[r2SCAN] a-InGaZnO4 (cooled at 3 K/ps) with interstitial O, at a site where it rests at charge 0 as a peroxide ion, with O bonded to Ga at 2.06 Å, In at 2.37 Å, In at 2.44 Å, and O bonded to Ga at 1.86 Å, In at 2.44 Å (remark: a learned potential made the glass; not checked against measurements, and a related check on crystals missed; a single hole may be bound too weakly; one site in one model; includes a lasting rearrangement of the glass): transition level below conduction band (0/-1) = 0.38 eV, transition level above valence band (0/-1) = 1.06 eV